When a neutral vacant sulfur site in wurtzite MgS (P6$_{3}$mc) (+1.6% biaxial (0001) strain, 36-atom supercell, S-rich conditions) is calculated with DFT-PBEsol, the formation energy is 4.23 eV.